1. the transition state of the gas-phase protolysis Ti(N(CH3)2)3Cp + HCOOH → Ti(N(CH3)2)3(HCOO) + CpH, singlet path: ωB97X-D3(BJ) magnitude of the imaginary frequency 1430 cm-1, total Hirshfeld charge on the first reactant's atoms 0.05 e
2. first TS of HF2⁻ cleaving the Ga–O bond of Ga(OH)2(H2O)–OGa(OH)2(H2O), a Ga2O3 cluster, with NH4⁺ present, in aqueous solution, 3 further explicit waters, etchant at 1 mol/L, its parts already together, a path on which the metal first binds the new group; at this point: Ga-F forms: B3LYP-D4/C-PCM magnitude of the imaginary frequency 75 cm-1
3. the transition state of the gas-phase protolysis PtF6 + HN(CH3)2 → Pt(N(CH3)2)F5 + HF, triplet path: ωB97X-D3(BJ) magnitude of the imaginary frequency 242 cm-1, total Hirshfeld charge on the first reactant's atoms -0.38 e, net spin population on the first reactant's atoms 1.06
4. first TS of the aqueous In(OH)2(H2O)-AsH2 + H2SO4 reaction (In-As bond breaking, cluster model of InAs), 3 further explicit waters, etchant at 1 mol/L, its parts already together, a path on which the metal first binds the new group; at this point: In-O forms: B3LYP-D4/C-PCM (remark: the vibrations don't confirm a saddle) magnitude of the imaginary frequency 13 cm-1, In-O distance (forming bond) 2.588 Å
5. the transition state of the gas-phase protolysis Mo(CH3O)Cl4 + CH3OH → Mo(CH3O)2Cl3 + HCl, doublet path: ωB97X-D3(BJ) magnitude of the imaginary frequency 653 cm-1, total Hirshfeld charge on the first reactant's atoms -0.04 e, net spin population on the first reactant's atoms 0.99
6. transition state of the gas-phase protolysis MoO2F2 + (CH3)3CNH2 → MoO2((CH3)3CNH)F + HF, singlet PES: ωB97X-D3(BJ) magnitude of the imaginary frequency 243 cm-1, total Hirshfeld charge on the first reactant's atoms -0.17 e
7. activated complex in the gas-phase abstraction reaction of Al(C2H5)3 with atomic hydrogen that yields Al(CH3CH)(C2H5)2 and H2, along the doublet reaction coordinate: ωB97X-D3(BJ) magnitude of the imaginary frequency 1327 cm-1, total Hirshfeld charge on the first reactant's atoms 0.04 e, net spin population on the first reactant's atoms 0.51
8. transition state of the gas-phase protolysis MoCp2Cl2 + N2H4 → Mo(NH2NH)CpCl2 + CpH, singlet PES: ωB97X-D3(BJ) magnitude of the imaginary frequency 1464 cm-1, total Hirshfeld charge on the first reactant's atoms -0.21 e